Calculated properties

Formula; Symmetry; Case; Functional; Remark; Highest optical phonon frequency at Γ [cm^-1]
ordered MgS0.5Te0.5; P3m1; uniaxial [0001] strain of -3%, laterally clamped; HSE06; without LO-TO splitting; 382
Au2GaSb; R-3m; -; PET-OMAD-S (machine-learned potential); "doubtful: it relaxed to a cell whose proportions differ from the given one's by over 8%; without LO-TO splitting"; 180
Ga4Ti2Ca; I4/mmm; -; PBEsol; without LO-TO splitting; 270
Au3Cu2Ca; P6/mmm; -; PET-OMAD-S (machine-learned potential); without LO-TO splitting; 239
HgMgLi2F6; R3; uniaxial [0001] strain of +3%, laterally clamped; r2SCAN; without LO-TO splitting; 444
ordered Cd0.8Hg0.2Te; R3m; strained +4.5% in shear between [11-20] and [0001]; r2SCAN; without LO-TO splitting; 156
PtSnTiTe6; P3m1; -; rVV10; without LO-TO splitting; 221
ordered InP0.75Sb0.25; R3m; -; r2SCAN; without LO-TO splitting; 323